Q: What does HSE06 ΔSCF on r2SCAN+rVV10 geometries give for a Zr atom (in C6H18N3Zr; bonded to 3 N, and to 2 Ge of the surface) of the adsorbed product of the step Zr(NMe2)4 → Zr(NMe2)3* + NMe2* on clean Ge(100)-p(2×2) surface with asymmetric dimers (coverage 0.78 × 10¹⁴ cm⁻²) (remark: not checked against measurements; the product may have lower forms; less sure, as electrons probably drifted into a level that the hole pulls down; less sure for a transition metal in a compound)?
A: The Zr 3d5/2 CLS relative to Zr bonded to 4 N in gaseous TDMAZ is 0.06 eV.

Task: estimate the r2SCAN on HSE06 geometries result for the N-Ga pair (N(O)–Ga(Mg)) in periclase (MgO) (charge +1, spin 1/2, about C2v symmetry, nucleus: O with 6 Mg at 2.10 to 2.14 Å, 2.92 Å from the atom with the most spin, mean of 2 alike) (remark: in a test radical the isotropic part was over 25% off the all-electron value).
Answer: isotropic part of the ¹⁷O hyperfine tensor -13.8 MHz and A_dip(¹⁷O) (A∥ = A_iso + 2A_dip) -9.60 MHz

Task: estimate the hybrid DFT (HSE06) result for the vacancy-Al pair (V(O)–Al(Ti)) in tetragonal SrTiO₃ (I4/mcm, #140) (charge +2, spin 1/2, on the O site with 4 Sr and 2 Ti at a mean 2.49 Å, about C1 symmetry, nucleus: Ti with 6 O at 1.83 to 2.28 Å, 2.28 Å from the atom with the most spin, mean of 2 alike) (remark: some of the distortion may be the host's own).
Answer: principal value of A(⁴⁷Ti) with the smallest magnitude 0.19 MHz, principal value of A(⁴⁷Ti) with the second-largest magnitude 1.01 MHz, largest-magnitude principal value of the ⁴⁷Ti hyperfine tensor 1.12 MHz and core-polarization contribution to the ⁴⁷Ti isotropic hyperfine coupling -0.26 MHz

Q: What does DFT (PBEsol) give for interstitial H in a stack of amorphous Ta₂O₅ between TiN(001) electrodes with 5.2 extra O per nm² (in the electrode, 3.3 Å from interface 1, 8.6×10¹³ cm⁻²) (remark: one site in one model; not checked against measurements)?
A: The formation energy with the electron reservoir at the electrode Fermi level and H₂ molecules as the atomic reservoir is 2.08 eV.

Q: What does RPBE//r2SCAN+rVV10 give for the reaction OH* + H* → O* + H2(g) (elimination from an adsorbed fragment; the group's H leaves with the other site's H, and its O atom bonds to that site) at two bonded surface atoms (Al-OH and N-H) on otherwise pristine AlN(101̄0) surface (1.23 nm² supercell) (remark: not checked against measurements)?
A: The energy of reaction including desorption of the gaseous product is 4.17 eV, the surface reaction energy before desorption of the gaseous product is 4.10 eV and the energy cost of releasing the product molecule from the surface into the gas phase is 0.07 eV.

Task: estimate the r2SCAN-D4//ωB97X-D3(BJ) result for the gas-phase protolysis InCl3 + CH3CH(CH3)OH → In(CH3CH(CH3)O)Cl2 + HCl.
Answer: reaction enthalpy ΔH_r (298 K) 69.6 kJ/mol

Task: estimate the r2SCAN+rVV10 result for one H2O molecule in SnO₂ (amorphous) (at one cell's bottleneck, in a ring of 5 Sn and 5 O atoms, centred 0.96 Å from the nearest atom of the undisturbed glass, closest contact H to O 1.33 Å, at the transition state) (remark: a learned potential made the glass; bonds of the glass change; for the intact gas, which may also react with the glass; the barrier is only a lower bound for its path).
Answer: highest harmonic frequency of the guest (host atoms fixed) 3390 cm-1, 2nd highest harmonic frequency from the guest-only partial Hessian 2450 cm-1, 3rd highest harmonic frequency from the guest-only partial Hessian 1650 cm-1, 4th highest harmonic frequency from the guest-only partial Hessian 1240 cm-1, 5th highest harmonic frequency from the guest-only partial Hessian 870 cm-1 and 6th highest harmonic frequency from the guest-only partial Hessian 570 cm-1

Task: estimate the r2SCAN ΔSCF result for a Mg atom occupying a Ga lattice site in cubic GaP (charge -1, atom: Ga with 4 P at 2.32 to 2.37 Å, 3.9 Å from the defect) (remark: such values missed their lab check, which had only other elements; one k-point can split like atoms by about 0.3 eV).
Answer: Ga 2p binding energy shift with respect to the pristine bulk -0.33 eV, Ga 2p initial-state CLS vs. defect-free bulk -0.33 eV and final-state relaxation contribution to the Ga 2p BE shift from the perfect-lattice value 0.00 eV

Q: What does rev-vdW-DF2//r2SCAN+rVV10 give for the removal of one surface atom as GeBr4(g) on clean rutile GeO₂(110) surface after O → 2 Br exchange at 3.7 O sites per nm² (1.07 nm² surface cell) (remark: not checked against measurements; a rebuilt layer, which a real surface needn't reach; an upper bound; sensitive to the slab's thickness; this coverage is unstable against its neighbours, or a lower structure was missed)?
A: The lowest removal energy found among the sites, with any ligands supplied by the surface is 0.74 eV.

Task: estimate the DFT (r2SCAN) result for a normal Si-O bond near the interface of (001) monoclinic HfO₂ on amorphous SiO₂ (0.6 Å into the amorphous SiO2 from interface 1, total charge 0, reaction: Si-O + HF → Si-F + H-O) (remark: one path at one site in one model; the bonds that change differ from those named; an end point may not be fully relaxed; not checked against measurements).
Answer: energy of the reaction-path starting point relative to the neutral site and HF at infinite separation -0.43 eV and apparent activation energy relative to the separated neutral site and gas-phase HF 1.19 eV

Task: estimate the r2SCAN+rVV10 result for a vacuum-separated ZrO₂ (100) slab containing 6 cation planes and constructed from the non-centrosymmetric orthorhombic structure (space group Pca2_1) (1×2 surface cell, polar axis c, bare, 2 Ga on the Zr sublattice and 1 O vacancy per 51 Å² cell, defects in the middle layers) (remark: not checked against measurements; the doped film is only metastable).
Answer: average ECN of Ga 3.95, average bond length around gallium 1.874 Å, mean QTAIM charge of Ga 1.94 e, shortest Ga–Ga distance 4.97 Å, closest Ga-to-O-vacancy distance 2.32 Å and average change in host bond vectors far from the dopant sites 0.14 Å

Task: estimate the DFT (r2SCAN) result for WC (P6̄m2, #187) (WC-type, uniform triaxial tension) (remark: not checked against measurements; approximate; only a few wavevectors were tested).
Answer: critical true stress σ_c (phonon instability occurs first) 63.1 GPa and mean linear strain ε_eng at first instability 10.8 %

Task: estimate the r2SCAN on HSE06 geometries result for a Mg atom occupying a B lattice site in BN (F4̄3m, #216) (charge 0, spin 1/2, about C3v symmetry, nucleus: B with 4 N at 1.50 to 1.59 Å, 3.23 Å from the atom with the most spin, mean of 6 alike).
Answer: local spin population from Voronoi analysis -0.001 electrons

Task: estimate the r2SCAN+rVV10 result for Re4/Cu(111) (lowest-energy flat-lying configuration).
Answer: minimum intra-cluster Re-Re bond length 2.31 Å, shortest interatomic distance to Cu in the surface 2.52 Å, sum of the Bader charges of the cluster atoms 0.26 e, Hirshfeld-partitioned net spin moment on the supported cluster 0.0 Bohr magnetons and cluster–substrate binding energy excluding the relaxation of the detached cluster (positive = bound) 9.89 eV

Q: What does DFT (r2SCAN) give for a Ga atom (bonded to 4 O; 3.79 Å from the defect) at an O vacancy with one H 2.5 Å away (charge -1; as H on metal; the missing O was bonded to 2 In and 1 Ga; the metals nearest to the vacant site are In at 1.4 Å, Ga at 1.6 Å, In at 2.2 Å, In at 3.2 Å and In at 3.5 Å) in amorphous mixed oxide of indium, gallium and zinc in the atomic proportions 10:1:1 (remark: not checked against measurements; a learned potential made the glass; metals trap two of the electrons, and in HSE06 such forms are almost never as stable as charge +1; without the cell's charged background, about 0.2 eV higher per unit of positive charge; with the core hole its sign may differ)?
A: The initial-state ΔBE(Ga 1s) vs. the Ga mean in the defect-free film is 0.16 eV and the ΔE_B(Ga 1s, initial state) with respect to the same site in the defect-free cell is -0.16 eV.

Task: estimate the DFT (r2SCAN) result for an O atom (bonded to 2 In and 2 Zn; to 2 In and 1 Zn without the defect; 3.63 Å from the defect) at an O vacancy with one H 4.2 Å away (charge -1; as H on metal; the missing O was bonded to 2 In and 2 Zn; the metals nearest to the vacant site are In at 1.6 Å, Zn at 2.0 Å, Zn at 2.5 Å, In at 3.1 Å and Zn at 3.3 Å) in amorphous In-Zn oxide (In:Zn = 1:2) (remark: not checked against measurements; a learned potential made the glass; it may ionize in a larger cell; metals trap two of the electrons, and in HSE06 such forms are almost never as stable as charge +1; without the cell's charged background, about 0.2 eV higher per unit of positive charge; with the core hole its sign may differ).
Answer: initial-state ΔBE(O 1s) vs. the O mean in the defect-free film -0.24 eV and ΔE_B(O 1s, initial state) with respect to the same site in the defect-free cell 0.28 eV

Task: estimate the DFT (r2SCAN) result for Si₃Ge:Te (P-4m2, [Te] = 1.9×10²⁰ cm⁻³, 0.521% of Si sites) (ordered alloy host, neutral dopants in a periodic supercell, site with 2 Si and 2 Ge neighbors, lattice fixed at undoped r2SCAN values, C_2v site, without spin-orbit coupling) (remark: the same calculation in HSE06 missed its lab check; another form is close in energy, and other methods may prefer it).
Answer: m_opt,∥c (undoped host, RBA, matched electron concentration) 0.362 m₀ and basal-plane (⊥ c) electron conductivity mass of the pristine host under equivalent rigid-band n-type doping 0.479 m₀

Q: What does PBE0-D3(BJ) on r2SCAN+rVV10 geometries give for the reaction Ge-Ge + NH3 → Ge-NH2 + H-Ge of one molecule with one Ge-Ge bond in GeSe (amorphous) (representative site, bond length 2.64 Å, first shell of attacked Ge: 2 Se + 1 Ge, first shell of leaving Ge: 2 Se + 2 Ge at 109°, 111°, 131° to the bond) (remark: not checked against measurements; a learned potential made the glass; includes a lasting rearrangement of the glass)?
A: The energy of the molecular precursor state relative to the gas-phase molecule plus the empty glass is 0.47 eV.

Task: estimate the DFT (PBEsol) result for the band of the Si-O stretch of O bonded to Hf and Si (mixed with the Si-O stretch of OH bonded to Si; one mode per cell) at the reacting site before the step O-H* + O-Hf(C5H5)(NMe2)2* → (O)2Hf(C5H5)(NMe2)* + HNMe2 (earlier: HfCp(NMe2)3 binds at O-H and loses NMe2 as HNMe2) on SiO₂ (amorphous, surface OH: 4.1 nm⁻²) (cell area 1.5 nm²) (remark: such values missed their lab check in r2SCAN+rVV10; one small patch, and a learned potential made the glass).
Answer: harm. freq. 957 cm-1

Task: estimate the DFT (PBEsol) result for Ru (Fm-3m) (in biaxial tension in (111), equal strains in the plane, free along its normal).
Answer: mean in-plane Cauchy stress at a biaxial strain of 0.8% 5.95 GPa and mean in-plane Cauchy stress at a biaxial strain of 2% 13.9 GPa

Q: What does DFT (r2SCAN) give for wurtzite GaN doped with 16.7% In on the cation sites ((0001) film with ε_xx = ε_yy = +2% in the film plane, one Ga₄₀In₈N₄₈ SQS supercell, all dipoles reversed together via the layered hexagonal structure) (remark: the same calculation in r2SCAN+rVV10 missed its lab check; real films switch at far lower fields)?
A: The intrinsic E_c from the steepest slope of the path (forward) is 36.9 MV/cm and the ideal coercive field from the steepest point of the switching energy profile, backward is 36.9 MV/cm.

Q: What does r2SCAN+rVV10 give for 3/4-ML F-covered GaN(0001) (ML = one F per top Ga) after uptake of 1.0 HF per nm² (1.05 nm² surface cell) (remark: from a provisional projection; the polar slab has an unscreened field)?
A: The mean H-F ICOHP for added H bonded to 1 F is -6.64 eV and the ICOBI_avg (H–F) for added H with 1 H–F bonds is 0.46.

Task: estimate the hybrid DFT (HSE06) result for the N-F pair (N(O)–F(O)) in theta-Al₂O₃ (charge +1, spin 1/2, on the O site with 3 Al at a mean 1.83 Å and the O site with 3 Al at a mean 1.79 Å, about C1 symmetry, nucleus: N with 3 Al at 1.83 to 1.88 Å, part of the defect and with the most spin).
Answer: smallest-magnitude principal value of the ¹⁴N hyperfine tensor -15.8 MHz, intermediate-magnitude principal value of the ¹⁴N hyperfine tensor -16.0 MHz, largest-magnitude principal component of the nitrogen-14 hyperfine interaction 104 MHz and core spin-polarisation contribution to the ¹⁴N Fermi contact term -39.4 MHz

Q: What does HSE06 on r2SCAN geometries give for an H atom (of a hydroxyl; nearest O at 1.027 and 1.44 Å; its O has In at 2.11 Å (which has 5 O), In at 2.25 Å (4 O), In at 2.46 Å (5 O)) at interstitial H (charge -1; as a hydroxyl; nearest metals In at 2.5 Å, In at 2.7 Å, In at 2.8 Å, In at 2.9 Å and In at 2.9 Å) in amorphous In2O3 (remark: such values missed their lab check, which had only other elements; a learned potential made the glass; it may ionize in a larger cell; metals trap two of the electrons, and in HSE06 such forms are almost never as stable as charge +1; includes a lasting rearrangement of the glass)?
A: The C_Q(²H) is 0.140 MHz and the η (EFG) is 0.07.

Task: estimate the TASK on r2SCAN+rVV10 geometries result for a short-circuited RuAl(110)/Hf₀.₅Zr₀.₅O₂(001)/RuAl(110) capacitor with a ferroelectric Pca2_1 film (8 cation planes thick, ordered alloy, CsCl-type RuAl strained to fit the film, abrupt single-domain model, polarization counted from cubic fluorite, with 1 O removed for each outermost cation at its top interface, polarized toward the top interface) (remark: not checked against measurements).
Answer: change in electron barrier height at the top interface relative to the stoichiometric interface -1.56 eV

Task: estimate the RPBE result for Ti substituting for Ni at the Σ5 (210)[001] symmetric tilt grain boundary in NiAl with the CsCl structure (Γ = 1/0.73 atoms/nm²) (remark: not checked against measurements).
Answer: Δ(2γ_int) per solute atom in the Rice-Wang model, solute at its most stable site on either fracture surface (negative = embrittling) -0.44 eV

Q: What does DD-PBE0 + transition-state theory with r2SCAN prefactors give for interstitial H in non-crystalline Ga-Zn oxide of metal ratio Ga:Zn = 2:1 (sample #8, 168 atoms) (remark: a learned potential made the glass; the activation energy is too high, to judge by measurements)?
A: The common logarithm of the defect's diffusion coefficient in cm² s⁻¹, charge state +1, 200 °C is -14.6, the common logarithm of the defect's diffusion coefficient in cm² s⁻¹, charge state +1, 300 °C is -12.3 and the common logarithm of the defect's diffusion coefficient in cm² s⁻¹, charge state +1, 400 °C is -10.7.

Task: estimate the DFT (r2SCAN) result for O on As's site near the interface of Al2O3 on As-terminated In0.5Ga0.5As(001) (4.4 Å into the In0.5Ga0.5As from interface 1, the upper As-terminated (001) face of In0.5Ga0.5As against Al2O3, at a site bonded to 2 Ga + 2 In) (remark: one site in one model; a metastable level in HSE06; includes a wider rearrangement of the stack; the same calculation in HSE06 missed its lab check).
Answer: thermodynamic charge transition level ε(0/-1) referenced to the In₀.₅Ga₀.₅As valence band maximum 0.05 eV

Q: What does DFT (r2SCAN) give for KTaO₃ (Pm3̄m, #221) (cubic perovskite, ideal tensile test along [111], cell free to relax under zero stress in the other components) (remark: run without spin, though a magnetic state lies lower at the highest stress; past the first instability in r2SCAN)?
A: The lowest phonon frequency at 42.5% tensile strain (small-supercell wavevectors, translational modes excluded, negative if imaginary) is -22.05 THz.

Q: What does DFT (r2SCAN) give for substitutionally Cl-doped w-CdS (P6₃mc), Cl_S at 1.39% site fraction of the S sublattice, 2.8×10²⁰ cm⁻³ (ordered neutral dopants, r2SCAN+rVV10 lattice parameters of the pristine host, spin-orbit coupling neglected) (remark: not checked against measurements)?
A: The rigid-band Fermi level above the CBM of the pristine host at the same electron density is 0.679 eV and the rigid-band DOS at E_F of the host at the same n-type carrier concentration is 8.2e+20 per eV per cm³.

Q: What does LC-ωPBE-D3(BJ)/SMD//B3LYP-D4 give for the aqueous-phase oxidation of SiHF₂-SiH₃ (a model cluster for silicon) by ClO⁻ at the Si-Si bond (stepwise oxidative pathway, 1 M etchant, 3 added explicit waters) (remark: this method missed its lab check)?
A: The ΔG_RC relative to isolated reactants (T = 25 °C) is 28.8 kJ/mol, the Gibbs free energy at 25 °C of adduct intermediate Int1 referenced to the infinitely separated reactants is 17.7 kJ/mol, the second-intermediate free energy referenced to the free reactants (adduct, 25 °C) is -10.8 kJ/mol, the Gibbs energy of the third transition state relative to the separated reactants (Si-O forms, Si-Si breaks and O-Cl breaks, 25 °C) is 30.2 kJ/mol and the product-complex free energy at 25 °C, referenced to the free reactants is -495.0 kJ/mol.

Q: What does optB86b-vdW give for a bilayer of BiTeCl (Te-Bi-Cl from the bottom) in AbC BcA stacking (bottom-up stacking notation, uppercase anions) (remark: not checked against measurements; sensitive to the choice of valence shells)?
A: The relative stacking energy (AbC AbC taken as zero) is 6.63 meV per unit cell and the interlayer spacing d (between the facing atomic planes) is 3.039 Å.